Computed values

Compound, Symmetry, Case, Method, Remark, Result
the aqueous cleavage of the Si-C bond of Si(OH)3-CH(SiH3)2 (a cluster model of SiC or SiCO) by acid hydrolysis with H3O⁺, -, "3 further explicit waters, etchant at 1 mol/L, dissociative path", ωB97M-V/SMD//B3LYP-D4, "this method missed its lab check; no saddle was found, so a constrained structure stands in for it; probably too high, as the hydronium must stay beside the bond", electronic energy of the third transition state relative to the separated reactants (Si-O forms) 80.8 kJ/mol
BOCH(CH₂N(CH₃)₂)(CH₃) adsorbed on the Cu(111) surface, -, -, RPBE//rev-vdW-DF2, the same calculation in rev-vdW-DF2 missed its lab check, "formation energy (against BH3(g), H2O(g), CH4(g), NH3(g) and H2(g)) 5.11 eV"
head-to-tail 90° (011) wall in oIII-phase (Pca21) HfO₂, -, "a twin that exchanges b and c, by the operation (-a,c,b)", LDA on r2SCAN+rVV10 geometries, not checked against measurements, wall energy 617.1 mJ/m²; barrier for the whole wall to move one step (with oxygen staying in its cation tetrahedron) 136.4 mJ/m²
AlSb, F-43m, "Mg on Al's site, charge -1", GGA-PBEsol, -, distance from Mg to Sb (the 4 nearest Sb) 2.74 Å; stretching force constant between Mg and Sb (the 4 nearest Sb) 4.2 eV/Å²
wurtzite AlN, -, "vacancy-B pair (v_Al–B_Al), charge 0, spin 3/2, about C1 symmetry, nucleus: Al with 4 N at 1.87 to 1.93 Å, 1.93 Å from the atom with the most spin", DD-PBE0 on HSE06 geometries, the isotropic part lacks core polarization, isotropic ²⁷Al hyperfine coupling a -8.86 MHz; axial ²⁷Al hyperfine coupling b (A∥ = a + 2b) 0.21 MHz
gas-phase dissociative ionization e⁻ + HfH(iPr)3 → Hf(iPr)3 + H⁺ + 2 e⁻, -, -, r2SCAN-D4//ωB97X-D3(BJ), not checked against measurements, thermochemical threshold energy at 0 K 17.09 eV
reaction Ru(cyclo[CCHCHCHCH])(Cp)* → Ru(Cp)* + cyclo[CCHCHCHCH]* on Ru(10-11), -, -, r2SCAN+rVV10//rev-vdW-DF2, the same calculation in rev-vdW-DF2 missed its lab check, activation barrier from the adsorbed reactant 0.65 eV
"TiO₂ (anatase, 8 f.u.) with 2 of the Ti sites occupied by Gd and 1 of the O sites vacant", -, "lowest-energy config. found, stress = 0, SG P1, ideal anatase axes, a ≤ b, single domain, const. strain, T = 0 K", DFT-LDA, the same calculation in r2SCAN+rVV10 missed its lab check; the anatase cell is probably only metastable; the anatase cell is partly reconstructed, "permittivity between fields of ±1 MV/cm (along c) 25.8; polarization induced by 1 MV/cm (along c, in the stiffer sense) 2.19 μC/cm²; energy density stored at 1 MV/cm (along c, in the stiffer sense) 1.10 J/cm³; polarization induced by 1 MV/cm (along c, in the softer sense) 2.20 μC/cm²; energy density stored at 1 MV/cm (along c, in the softer sense) 1.10 J/cm³"
interstitial boron at the (113) twin boundary in C54 TiSi₂, -, "solute coverage of one atom per 0.72 nm², a < b < c setting", RPBE, not checked against measurements; the fracture surfaces are metastable, Rice-Wang change in the work of separation per solute atom (negative if embrittling) (solute at its most stable site on either fracture surface) -0.52 eV
a-InGaZnO (In:Ga:Zn = 1:1:4), -, "O atom (bonded to 1 Ga and 3 Zn; 2.79 Å from the defect) at an O vacancy holding one H (charge -1; as H on metal; the missing O was bonded to 4 Zn; nearest metals Zn at 1.1 Å, Zn at 1.6 Å, Zn at 2.2 Å, Zn at 3.2 Å and Zn at 3.3 Å)", LAK on r2SCAN geometries, "such values missed their lab check; a learned potential made the glass; metals trap two of the electrons, and in HSE06 such forms are almost never as stable as charge +1; includes a lasting rearrangement of the glass", quadrupole coupling C_Q of ¹⁷O -0.91 MHz
the gas-phase ion-pair formation e⁻ + Ir(Me-amd)(C2H4) → Ir(Me-amd)⁻ (rearranged) + C2H4⁺ + e⁻, -, "Me-amd: N,N'-dimethylacetamidinato", ωB97M-V//ωB97X-D3(BJ), "not checked against measurements; includes a large, rough spin-orbit shift", thermochemical threshold energy at 0 K 11.97 eV
the gas-phase dissociative ionization e⁻ + TaCl5(PMe3) → TaCl5 + PMe3⁺ + 2 e⁻, -, -, B2GP-PLYP-D3(BJ)//ωB97X-D3(BJ), not checked against measurements, thermochemical threshold energy at 0 K 9.28 eV